Crystal & Space group & System & Theory & Remark & Result \\
\hline
amorphous InGaZnO4 of low density (5.53 g/cm³) & - & O atom (bonded to 2 In, 1 Ga and 1 Zn; 3.93 Å from the defect) at an O vacancy holding one H (charge -1; as H on metal; the missing O was bonded to 2 In and 1 Zn; nearest metals Zn at 1.7 Å, In at 1.7 Å, In at 2.3 Å, Zn at 3.2 Å and In at 3.3 Å) & HSE06 on r²SCAN geometries & such values missed their lab check; a learned potential made the glass; metals trap two of the electrons, and in HSE06 such forms are almost never as stable as charge +1 & quadrupole coupling C_Q of ¹⁷O 1.48 MHz \\
the gas-phase reaction Mo(NtBu)2H(StBu) → Mo(NtBu)2 + tBuSH & - & - & transition-state theory on ωB97M-V//PBE0-D3(BJ) & not checked against measurements; the saddle lies below the separated products; a ground state's spin is unsure; spin-contaminated; the products need a change of spin & log10 of the high-pressure rate constant in s⁻¹ (200 °C) -11.3; log10 of the high-pressure rate constant in s⁻¹ (300 °C) -5.7; log10 of the high-pressure rate constant in s⁻¹ (400 °C) -1.8 \\
reaction 5 Al3Sc(s) + Al(CH3CH(CH2)CH3)3(g) → 4 Al4C3(s) + 5 ScH2(s) + 17/2 H2(g) & - & - & r²SCAN+rVV10//rev-vdW-DF2 & this method missed its lab check, putting depositions too far uphill & electronic reaction energy -3.00 eV; reaction free energy with each gas at 1 bar (200 °C) -8.91 eV; reaction free energy with each gas at 1 bar (300 °C) -9.53 eV; reaction free energy with each gas at 1 bar (400 °C) -10.18 eV \\
vacant O site near the boundary between non-crystalline Al$_2$O$_3$ and non-crystalline InGaZn$_4$O$_7$ & - & 1.3 Å into the amorphous Al2O3 from interface 2, total charge +1, reaction: H in the O vacancy → the vacancy + H on a nearby anion & HSE & one path at one site in one model; not checked against measurements & forward barrier 1.80 eV \\
Au_4 cluster on the clean GaN(10$\bar{1}$0) surface & - & unreacted with the surface & rev-vdW-DF2 & the same calculation in r2SCAN+rVV10 missed its lab check; a larger cell may hold a lower, longer shape & energy of the heaped or upright form less the flat-lying form -0.08 eV \\
wurtzite AlN & P6$_3$mc & ($\mathrm{Ga_{Al}}$ + $\mathrm{O_{N}}$) complex, in its lowest form at each charge & r²SCAN & not checked against measurements & transition level above valence band (+1/-1) 3.98 eV; pressure coefficient of the transition level's height above the valence band (+1/-1) 16 meV/GPa; pressure coefficient of the transition level's depth below the conduction band (+1/-1) 26 meV/GPa \\
bare Ru(0001) & - & C atom (in C4H10NSi; bonded to 2 H, N and C; one of 2 alike) of reacted SiH3(NEt2) (split into C4H10NSi (on Ru) and 3 × H (on Ru)), coverage 0.99 per nm² & PBEsol ΔSCF on r²SCAN+rVV10 geometries & not checked against measurements; other products may be lower & core-level C 1s binding-energy shift (relative to C bonded to 2 H, N and C in gaseous SiH3(NEt2), after adding the adsorbate-free surface's work function) -0.91 eV \\
single F dopant replacing a host atom 1.2 Å under the Cu(110) surface & - & F relaxes off the site & rev-vdW-DF2 & this method missed its lab check on pure metals & substitution energy (F taken from gaseous HF minus ½ H2, Cu returned to solid Cu) 0.31 eV; segregation energy (from the like site 3.7 Å deep, negative if this site is favored) -1.53 eV \\
amorphous SiO2 with 4.1 Si-CH3 per nm² & - & C atom (in C2H6In; bonded to 3 H and In; one of 2 alike) of reacted InMe3 (split into C2H6In (on O) and CH3 (on Si)), coverage 0.69 per nm² & r²SCAN ΔSCF on r²SCAN+rVV10 geometries & its lab check passed, but had no case like this; one small patch, and a learned potential made the glass; other products may be lower & core-level C 1s binding energy (from the vacuum level of the adsorbate-free surface, calibrated to one measured line) 289.23 eV \\
HfCp(NMe2)3 adsorbed on bare RuAl(110) & - & coverage 1.00 per nm², intact & rev-vdW-DF2 & the same calculation in r2SCAN+rVV10 missed its lab check; partly dissociated, with a bond stretched by over 18%; at best metastable, as a reacted form is lower in r2SCAN+rVV10 & adsorption energy (negative if bound) -2.77 eV \\
Ni in place of one Al atom 2.3 Å below the Al-terminated θ-CuAl2(001) surface & - & - & rev-vdW-DF2 & - & height of Ni above the clean surface's top atoms -2.57 Å; displacement of Ni from the lattice site 0.37 Å; distance from Ni to the nearest Al 2.43 Å; distance from Ni to the nearest Cu 2.58 Å; Bader charge of Ni -0.89 e; largest displacement of a host atom 0.45 Å \\
amorphous In-Ga-Zn oxide (In:Ga:Zn = 2:2:1) & - & O atom (bonded to 3 In and 1 Zn at 1.96 to 2.19 Å), defect-free, quenched sample 3 & r²SCAN & such values missed their lab check; a learned potential made the glass & quadrupole coupling C_Q of ¹⁷O 2.65 MHz; field-gradient asymmetry η 0.75 \\
gas-phase ion-pair formation e⁻ + BMe2(NH3) → BMe(NH3)⁺ + CH3⁻ + e⁻ & - & - & B2GP-PLYP-D3(BJ)//ωB97X-D3(BJ) & not checked against measurements & thermochemical threshold energy at 0 K 9.41 eV \\
an isolated pair of neutral Se atoms & - & lowest electronic state found, relative to the separate atoms & scalar-relativistic PBE0 & not checked against measurements & interaction energy (0.6 Å apart) 1049.1 eV; interaction energy (0.7 Å apart) 580.4 eV; interaction energy (0.8 Å apart) 337.6 eV; interaction energy (0.9 Å apart) 207.7 eV; interaction energy (1 Å apart) 132.8 eV; interaction energy (1.1 Å apart) 86.27 eV \\
the reaction CH3N(C)CH3* + O* → CH3N(C)CH2* + OH* on W(110) & - & - & optB88-vdW//rev-vdW-DF2 & the same calculation in rev-vdW-DF2 missed its lab check & activation barrier from the separately adsorbed reactants 1.49 eV \\
a-In–Ga–Zn–O with cation ratio In:Ga:Zn = 1:3:6 & - & O atom (bonded to 2 Ga and 2 Zn; 3.00 Å from the defect) at an O vacancy holding one H (charge +1; as H on metal; the missing O was bonded to 1 In and 2 Zn; nearest metals Zn at 1.9 Å, In at 2.1 Å, Zn at 2.4 Å, Zn at 3.0 Å and Zn at 3.0 Å) & LAK on r²SCAN geometries & such values missed their lab check; a learned potential made the glass & quadrupole coupling C_Q of ¹⁷O -1.91 MHz \\